hexagonal InRhNd (P$\bar{6}$2m) by r²SCAN -> bare conduction-electron plasma energy E$_{p}$ 3.37 eV, lowest unscreened intraband plasma energy over electric-field directions 2.83 eV, ħω of the lowest plasmon 12.84 eV, solar absorptance α$_{s}$ (opaque) 41 %, luminous transmittance of a 10 nm thick film 23 %, width of the hyperbolic region 0.00 eV